crystal & system & method & remark & electric quadrupole coupling constant C_Q of the O-17 nucleus [MHz] \\
\hline
a-InGaZnO$_{4}$ (low density, 4.75 g/cc) & O atom (bonded to 1 In and 2 Zn; 2.94 Å from the defect) at interstitial H (charge -1; as H on metal; nearest metals Zn at 1.7 Å, In at 1.9 Å, In at 3.4 Å, Zn at 3.5 Å and Ga at 3.5 Å) & HSE06 on r2SCAN geometries & such values missed their lab check; a learned potential made the glass; usually not the lowest form at this charge; includes a lasting rearrangement of the glass & 5.35 \\